* a-InGaZnO₄ at a low density of 4.75 g/cm³, O atom (bonded to 2 In, 1 Ga and 1 Zn; to 1 In, 1 Ga and 2 Zn without the defect; 1.80 Å from the defect) at an O vacancy (charge 0; the missing O was bonded to 3 In and 1 Ga; nearest metals In at 2.0 Å, Ga at 2.0 Å, In at 2.2 Å, In at 2.5 Å and Zn at 3.5 Å): HSE06 on r²SCAN geometries (remark: such values missed their lab check; a learned potential made the glass) quadrupole coupling C_Q of ¹⁷O -2.02 MHz